Computed values

[r2SCAN+rVV10] MoO₂Cl₂/In₀.₅Ga₀.₅As(110), clean surface, associative (non-dissociative) adsorption at 0.69 nm⁻² (remark: the alloy is an ordered stand-in): shortest bond length between an Cl atom of the adsorbate and an In atom of the surface = 2.77 Å, shortest bond length between an Mo atom of the adsorbate and an As atom of the surface = 2.72 Å, shortest bond length between an O atom of the adsorbate and an Ga atom of the surface = 2.06 Å, largest change in Mo-Cl bond length on adsorption = 0.228 Å, largest change in Mo-O bond length on adsorption = 0.064 Å
[r2SCAN+rVV10] InCl₃ on the bare surface of amorphous InGaZnO₄, associative (non-dissociative) adsorption at 0.86 nm⁻² (remark: one small patch, and a learned potential made the glass): shortest bond length between an Cl atom of the adsorbate and an In atom of the surface = 2.63 Å, shortest bond length between an Cl atom of the adsorbate and an Zn atom of the surface = 2.28 Å, shortest bond length between an In atom of the adsorbate and an O atom of the surface = 2.11 Å, largest change in In-Cl bond length on adsorption = 0.266 Å
[r2SCAN+rVV10] SiMe3Cl adsorbed on hydroxylated bixbyite In2O3(111), with 3.4 bridging OH per nm², coverage 0.56 per nm², intact (remark: at best metastable, as a reacted form is lower in r2SCAN+rVV10): shortest bond length between an Cl atom of the adsorbate and an In atom of the surface = 2.98 Å, largest change in Si-Cl bond length on adsorption = 0.032 Å